bare Ru(0001), tetrakis(dimethylamido)hafnium adsorbed on a full inhibitor layer of hexanethiol (bound by HexSH → C6H13S* + ½ H2; 5.7 per nm²), less one molecule per cell,, 1.57 nm² cell by transition-state theory on optB88-vdW//r2SCAN+rVV10 (remark: not checked against measurements; with estimated vibrations) → log10[k_des,mol (s⁻¹)] at 150 °C 8.9, log10[k_des,mol (s⁻¹)] at 250 °C 10.9, log10[k_des,mol (s⁻¹)] at 350 °C 12.2
TiCl4 adsorbed on GaN(0001), with NH2 on three in four of the top Ga atoms and NH3 on the rest, coverage 0.95 per nm², intact by HSE06-D3//r2SCAN+rVV10 (remark: not checked against measurements; the slab has an unscreened polarization field) → adsorption energy, defined as E(adsorbate/surface) − E(surface) − E(free adsorbate) -0.55 eV
sublimation Al2(NEt2)2(tBu)2H2(s) → Al2(NEt2)2(tBu)2H2(g), molecular crystal, space group P21/c, 2 formula units per primitive cell, hypothetical packing copied from the Ga analogue by r2SCAN-D4//rev-vdW-DF2 (remark: the same calculation in rev-vdW-DF2 missed its lab check on differences between like compounds) → static sublimation energy without vibrational contributions 104.5 kJ mol⁻¹, estimated sublimation enthalpy ΔH_sub at 298 K (static ΔE_sub − 2RT) 99.6 kJ mol⁻¹, D4 dispersion contribution to the static sublimation energy 72.1 kJ mol⁻¹
AlCl3 + SiH3 → AlCl2 + SiH3Cl (abstraction, gas phase) by ωB97M-V//ωB97X-D3(BJ) → molar reaction enthalpy Δ_rH at T = 298 K 27.7 kJ mol⁻¹, free enthalpy of reaction Δ_rG at 100 °C and 1 bar 23.9 kJ mol⁻¹, free enthalpy of reaction Δ_rG at 200 °C and 1 bar 23.0 kJ mol⁻¹, free enthalpy of reaction Δ_rG at 300 °C and 1 bar 22.2 kJ mol⁻¹, free enthalpy of reaction Δ_rG at 400 °C and 1 bar 21.4 kJ mol⁻¹
amorphous In-Ga-Zn oxide (In:Ga:Zn = 3:1:2), In atom (bonded to 6 O; 2.45 Å from the defect) at interstitial H (charge -1; as a hydroxyl; nearest metals Zn at 2.2 Å, In at 2.5 Å, In at 2.7 Å, Ga at 3.3 Å and Ga at 3.3 Å) by LAK on r2SCAN geometries (remark: such values missed their lab check, which had only other elements; a learned potential made the glass; the structure isn't a minimum in HSE06; it may ionize in a larger cell; metals trap two of the electrons, and in HSE06 such forms are almost never as stable as charge +1; includes a lasting rearrangement of the glass) → ¹¹⁵In quadrupolar coupling constant C_Q 291 MHz
amorphous InZnO_x (In/Zn = 1/1), O atom (bonded to 3 In and 1 Zn; 2.70 Å from the defect) at an O vacancy holding two H (charge +2; as one H on metal and a hydroxyl; the missing O was bonded to 3 In and 1 Zn; nearest metals Zn at 1.9 Å, In at 2.2 Å, In at 2.2 Å, In at 2.7 Å and Zn at 3.3 Å) by HSE06 on r2SCAN geometries (remark: such values missed their lab check; a learned potential made the glass; the structure isn't a minimum in HSE06) → ¹⁷O NMR quadrupolar coupling parameter C_Q 1.25 MHz
gas-phase dissociation ZnMe2(PMe3) → ZnMe2 + PMe3 by r2SCAN-D4//ωB97X-D3(BJ) (remark: not checked against measurements) → D_0 0.34 eV
gas-phase reaction SiI(NMe2)3 → SiI(NMe2)2 + NMe2 by a collision-limit estimate on PBE0-D3(BJ) (remark: not checked against measurements) → log10 of an upper bound on the high-pressure rate constant in s⁻¹ at 200 °C -20.8, log10 of an upper bound on the high-pressure rate constant in s⁻¹ at 300 °C -13.6, log10 of an upper bound on the high-pressure rate constant in s⁻¹ at 400 °C -8.6
CF2CN⁺ + CF3 + 2e⁻ channel in electron ionization of gas-phase C2F5CN, parent molecule: pentafluoropropionitrile by PBE0-D3(BJ)//ωB97X-D3(BJ) → 0 K thermochemical limit for the reaction 13.00 eV
clean Co(0001), reaction Mo(C6H6)2 → C12H11Mo* + H* (by C-H scission), 0.84 nm² cell, gas at 10 Pa by transition-state theory on optB88-vdW//r2SCAN+rVV10 (remark: r2SCAN+rVV10 missed its lab check on sticking probabilities; a higher saddle may lie on the way; crowded by its periodic images) → common logarithm of the rate coefficient for the reverse process (per second) at 250 °C 7.8
gaseous MoOF⁻, triplet, anion of: fluorooxomolybdenum by ωB97X-D3(BJ) → harm. freq. (mode 1/3, ascending) 144 cm^-1, harm. freq. (mode 2/3, ascending) 570 cm^-1, harm. freq. (mode 3/3, ascending) 993 cm^-1
B1 MgO, As-for-O substitution, charge -1 by HSE → direction-independent on-site spring constant k of arsenic 25.7 eV/Å²